Calculated properties

| crystal | case | method | remark | result |
|---|---|---|---|---|
| Ir(111) (clean surface) | ordered monolayer of the phosphonic acid C2H7O3P (R-PO(OH)2 → RPO3H* + ½ H2, R = ethyl), coverage 5.24 molecules nm⁻², 1 per surface cell | rev-vdW-DF2 | not checked against measurements; a thicker slab probably binds a little more strongly | monolayer formation energy per molecule from the uncoated substrate and the vapor (negative values favorable) -1.34 eV; energy change per unit area on reaction of the gas with the uncoated surface (negative if energy is released) -7.0 eV/nm² |
| gaseous ScCl3(py) | name: trichloro(pyridine)scandium | binary-encounter-Bethe (BEB) theory on Hartree-Fock orbitals with an ωB97M-V threshold | not checked against measurements | maximum total EI cross section 23.4 Å²; E(σ_max) for electron-impact ionization 74 eV |
| [Ti(C7H4O3)(OH)4]²⁻ in aqueous solution | octahedral, singlet, ligand bound by 1 carboxyl O and 1 phenolic O; ligand, in any protonation state: salicylate | ωB97M-V/SMD//B3LYP-D4 with no outer waters | - | Ti–O (ligand phenolic) Wiberg bond order 0.57; Ti–ligand Wiberg bond order (carboxyl O donor) 0.39; lowest Ti–hydroxide bond order (Wiberg) 0.69; largest Ti–O(hydroxo) Wiberg bond index 0.75 |
| a bilayer of GaSe-type GaInS2 (S-In-Ga-S from the bottom) on ZrS2 in AbC BccB stacking | sites lettered from the bottom, anions in capitals, strained to a common lattice | LDA | not checked against measurements | energy relative to AbC AbbA stacking 18.94 meV per unit cell; d_int (distance between the layers' facing atomic planes) 2.919 Å; Δφ (electrostatic potential in vacuum, above minus below) 409.7 mV; rigid-layer shear mode frequency 12.9 cm^-1; rigid-layer breathing mode frequency 34.6 cm^-1 |
| thermal ALD of TiSi2 on Si/Ti-terminated C54-TiSi2(131) (axes a < b < c) from Ti(CH3)2Cp2, then Si3H8 | doses: 10 Pa for 2 s then 100 Pa for 10 s, with 5 s purges | a mean-field microkinetic model on r2SCAN+rVV10//rev-vdW-DF2 (worse than guessing on published processes) | this model missed its lab check; the model has no sink for the precursor's carbon, so any that stays limits growth; saturation is unsure, as dense layers rebuild the surface; no growth of TiSi2, with solid C favoured; that may be false, as this functional puts deposition too far uphill; not yet steady | net Si atom uptake per ALD cycle at 300 °C 0.00 atoms/nm²; net Ti atom uptake per ALD cycle at 300 °C 0.00 atoms/nm² |
| α-AlF3 (11-20) | ligand transfer F* + SiCl4 → Cl* + SiFCl3, which hands Cl to a top Al atom (originally bonded to 5 F), in-plane supercell area: 1.39 nm2 | r2SCAN+rVV10 | not checked against measurements | adsorption energy before reaction (negative if bound) -0.78 eV; ΔE_rxn (separated reactants → separated products) -0.27 eV; reaction energy from the separated reactants to the adsorbed products, before desorption -0.87 eV; desorption energy of the product molecule 0.60 eV |
| W on Zn's site with added H near the interface of amorphous Al2O3 on amorphous InGaZn4O7 | 0.0 Å into the amorphous Al2O3 from interface 1 | r2SCAN | one site in one model; the passivant doesn't stay bonded at the defect; its depth differs with its charge; not checked against measurements | dissociation energy for release of a free H atom, defect charge q = +4 in both initial and final states 2.58 eV; dissociation energy for release of a free H atom, defect charge q = +3 in both initial and final states 2.29 eV; binding energy of H relative to a free H atom (positive if bound), Fermi level at the VBM of amorphous InGaZn4O7 3.72 eV; hydrogen binding energy (positive when bound, relative to the free atom) for a midgap Fermi level in amorphous InGaZn4O7 3.06 eV; binding energy of H relative to a free H atom (positive if bound), Fermi level at the CBM of amorphous InGaZn4O7 2.30 eV |
| polar o-phase of ZrO2 (Pca2₁) | film orientation (101), -1% biaxial strain, lowest unconstrained path located for switching 32 formula units | HSE06 on r2SCAN+rVV10 geometries | - | theoretical band gap (at the transition state) 5.92 eV |